First-principles data

NiPd3Au4 (I4/mmm) by r2SCAN → net spin moment 0.00 Bohr magnetons per atom
MnN (P-1) by r2SCAN shifted to the HSE06 gap → real part of the refractive index at 589 nm with the electric field 42° off the b axis 4.20, real part of the refractive index at 589 nm with the electric field 48° off the b axis 4.77, refractive index at 589 nm in a direction 36° from the a axis 5.08
MgPd2In (Fm-3m) by r2SCAN → Pd 4d PDOS at EF (states/eV/Pd atom) 0.23, In 5s PDOS at EF (states/eV/In atom) 0.081, In 5p PDOS at EF (states/eV/In atom) 0.57
CaLa3Se8Y3 (R-3m, rhombohedral) by r2SCAN+rVV10 → Ca 3d PDOS at EF (states/eV/Ca atom) 0.074, La 5d PDOS at EF (states/eV/La atom) 0.53, La 4f PDOS at EF (states/eV/La atom) 0.14, Y 4d PDOS at EF (states/eV/Y atom) 0.45, Se 4p PDOS at EF (states/eV/Se atom) 0.042
RhSrZn3 (C2/m, monoclinic) by r2SCAN → first-neighbor distance r(Rh–Zn) 2.44 Å, shortest Zn–Zn bond length 2.52 Å, first-neighbor distance r(Sr–Zn) 3.06 Å
SrMgSb2 (I4/mmm) by r2SCAN+rVV10 → atomic volume 29.6 Å^3/atom
CuSc8Te3 (Pm, monoclinic) by r2SCAN → net spin moment 0.00 Bohr magnetons per atom
CdMg2O4Zn (I-42m, tetragonal) by r2SCAN shifted to the HSE06 gap → static refractive index n(0) 1.84, electronic contribution to the dielectric constant 3.38, real part of the complex refractive index at 589 nm 1.90, long-wavelength birefringence 0.000, refractive-index anisotropy at 589 nm 0.010, Abbe coefficient 15
NbPV (P-62m, hexagonal) by r2SCAN → formation energy -0.96 eV per atom
As4Ca2Ni3Pt (P-4m2, tetragonal) by r2SCAN → Ca 3d PDOS at EF (states/eV/Ca atom) 0.24, Ni 3d PDOS at EF (states/eV/Ni atom) 0.65, Pt 5d PDOS at EF (states/eV/Pt atom) 0.56, As 4s PDOS at EF (states/eV/As atom) 0.050, As 4p PDOS at EF (states/eV/As atom) 0.37
Ca5YZn6 (Cmmm, orthorhombic) by r2SCAN → Ca 3d PDOS at EF (states/eV/Ca atom) 0.59, Y 4d PDOS at EF (states/eV/Y atom) 1.03, Zn 3d PDOS at EF (states/eV/Zn atom) 0.006
SSe2Y4 (R-3m, rhombohedral) by r2SCAN+rVV10 → Y 4d PDOS at EF (states/eV/Y atom) 0.81, Se 4p PDOS at EF (states/eV/Se atom) 0.078, S 3p PDOS at EF (states/eV/S atom) 0.076
MoS4Se2Te2W3 (P3m1, trigonal) by r2SCAN+rVV10 → real part of the dielectric function at 633 nm 18, imaginary permittivity ε″ at 633 nm 8.0
As2MoS (C2/m, monoclinic) by r2SCAN → Mo 4d PDOS at EF (states/eV/Mo atom) 0.32, As 4s PDOS at EF (states/eV/As atom) 0.010, As 4p PDOS at EF (states/eV/As atom) 0.15, S 3p PDOS at EF (states/eV/S atom) 0.050
Ca2MgIr4P3 (P-4m2) by r2SCAN → stiffness matrix element C11 227 GPa, stiffness matrix element C12 128 GPa, stiffness matrix element C13 122 GPa, stiffness matrix element C33 237 GPa, stiffness matrix element C44 63.4 GPa, stiffness matrix element C66 93.7 GPa
Au3Cu3Zn8 (P-1, triclinic) by r2SCAN → density of states at the Fermi energy 0.26 per eV per atom